Computed values

Calculations on a shorted capacitor of tetragonal (P42/nmc) Hf0.5Zr0.5O2 (100) between Rh(110) electrodes (8 cation planes thick, ordered alloy, clamped to the polar phase's lattice, pseudocubic indices, fourfold axis in the plane along the polar phase's long axis, fcc Rh strained to fit the film, abrupt single-domain model, at the narrower of its two interfaces) with r2SCAN+rVV10 (remark: not checked against measurements; the film didn't stay uniform, so its phase and any polarization are only the starting ones; the film reconstructed here) yield an areal density of contacts between hafnium in the film and rhodium in the electrode of 8.8 per nm², a shortest contact distance between film Hf and electrode Rh atoms of 3.00 Å and an avg. contact length, film Hf to electrode Rh of 3.35 Å.